## FeTaF6 (Fm-3m), +2% uniaxial strain along [001], other dimensions held
r²SCAN results
nearest-neighbor distance averaged over all atoms: 1.971 Å
shortest center-to-vertex distance in the Ta coordination polyhedron: 1.951 Å
maximum first-shell Ta–neighbour separation r_max: 1.967 Å

## TiSSe (Pmn2₁), at the lattice parameters of SnSSe
r2SCAN+D3(BJ) results
nearest-neighbor distance averaged over all atoms: 2.439 Å
mean bond length between the Ti site and its 6 nearest neighbours: 2.553 Å